1. unsupported (011) nanosheet comprising 8 cationic layers of orthorhombic Pca21-HfO2, 1×2 slab, polar c axis, OH⁻ and H⁺ adsorbed on the positive and negative faces respectively, 3 of each per 74 Å² cell: r2SCAN+rVV10 (remark: the same calculation in HSE06 missed its lab check; it may have no barrier to the lower form; sensitive to the arrangement of H; only metastable; the k-mesh can miss a band edge) ionisation energy (from the bulk band edge, polarization's positive face) 8.17 eV, ionisation energy (from the bulk band edge, polarization's negative face) 5.94 eV
2. isolated Al⁰–Cs⁰ atom pair, state: lowest found, energy reference: free atoms: scalar-relativistic MP2 (remark: not checked against measurements) interaction energy (1.3 Å apart) 51.45 eV, interaction energy (1.4 Å apart) 36.92 eV, interaction energy (1.5 Å apart) 26.40 eV, interaction energy (1.6 Å apart) 18.87 eV, interaction energy (1.8 Å apart) 9.717 eV, interaction energy (2 Å apart) 5.065 eV
3. clean Co(0001), surface Co atom (bonded to 9 Co, and to 2 C of the adsorbate; 0.1 Å above the adsorbate-free surface's top heavy atom) beside intact adsorbed aniline, θ = 1.19 nm⁻²: r2SCAN+rVV10 shortest bond length Co-Co 2.43 Å, longest bond length Co-Co 2.59 Å, shortest bond length Co-C (to the adsorbate) 2.04 Å, longest bond length Co-C (to the adsorbate) 2.39 Å
4. clean Cu(111), ordered monolayer of the thiol C12H23F3S (R-SH → RS* + ½ H2, R = 12,12,12-trifluorododecyl), 3.04 × 10¹⁴ molecules/cm², 1 per cell: rev-vdW-DF2 (remark: not checked against measurements) work function of the uncoated surface 5.06 eV
5. surface reaction RuH(PF3)4_ads → Ru(PF3)4_ads + H_ads on single-crystal Ru(0001): optB88-vdW//rev-vdW-DF2 (remark: this method puts whole depositions too far uphill; a bond is so stretched that an adsorbate may be little more than its pieces) reaction energy (each species adsorbed separately) -0.34 eV
6. V_O near the a-HfO2/a-InGaZnO4 interface, 2.7 Å from interface 1 in a-InGaZnO4, coordinated by 1 Ga, 1 In and 1 Zn: r2SCAN (remark: one site in one model; shallow levels aren't counted; a lower structure may be missing) stable charge across the gap of amorphous InGaZnO4 2 e
7. Si(100)-(2×1), with one H on each dimer atom, F atom (in C4F5; bonded to C; F-C 1.36 Å) of reacted hexafluorobutadiene (split into C4F5 (on Si) and F (on Si)), coverage 0.85 per nm²: r2SCAN on r2SCAN+rVV10 geometries (remark: other products may be lower) Bader charge of F (ground state) -0.66 e, Bader charge of F (with the core hole, counting its charge) 0.05 e, adsorbate's gain of Bader electrons with the core hole (which overstates the charge transfer) 0.13
8. gas-phase dissociative electron attachment e⁻ + TiCl3(OtBu) → TiCl3⁻ + OtBu: B2GP-PLYP-D3(BJ)//ωB97X-D3(BJ) (remark: not checked against measurements) thermochemical threshold energy at 0 K 2.54 eV
9. GaN(0001), with three Cl for every four top Ga atoms, etch step *GaCl + *N + HF(g) + HF(g) → *GaCl-F + *N-H + HF(g) (HF splitting its H-F bond over GaCl and N, with a second HF as the proton's relay), one N at the site coordinated before the step to Ga at 1.93, 1.94, 1.95 and 1.98 Å, 1.05 nm² simulation cell: RPBE//r2SCAN+rVV10 (remark: not checked against measurements; a higher saddle may lie on the way; other bonds change too; the polar slab has an unscreened field; the product isn't quite the equation's; the saddle covers only a later part of the step; the saddle covers only part of the step) reverse barrier (from an intermediate) 0.78 eV
10. ScNi2Si2 (space group I4/mmm): PBEsol + Boltzmann transport (remark: the same calculation in r2SCAN missed its lab check) electron mean free path at 295 K, as ρλ over the phonon-limited resistivity (along a) 5.63 nm, electron mean free path at 295 K, as ρλ over the phonon-limited resistivity (along c) 6.15 nm, current-weighted electron mean free path at 295 K (along a) 6.59 nm, current-weighted electron mean free path at 295 K (along c) 7.08 nm
11. C2H2* → 2 CH* on Ir(111): harmonic transition-state theory on optB88-vdW//rev-vdW-DF2 (remark: the same calculation in rev-vdW-DF2 missed its lab check on barriers) log10 of the forward rate constant in s⁻¹ (200 °C) 6.2, log10 of the forward rate constant in s⁻¹ (300 °C) 7.4, log10 of the forward rate constant in s⁻¹ (400 °C) 8.2, log10 of the backward rate constant in s⁻¹ (300 °C, per site at unit coverages) 2.0, log10 of the reaction probability per collision from the gas (300 °C) 0.0
12. the reaction C2H6* → C2H5* + H* on Si/Ti-terminated Ti5Si3(0001): rev-vdW-DF2 (remark: the program warned about an electronic state) C-H distance in the transition state (breaking bond) 1.47 Å, magnitude of the transition state's imaginary frequency (rigid slab) 914 cm-1, net Bader charge on the adsorbate in the transition state -0.61 e, zero-point correction to the forward barrier -0.14 eV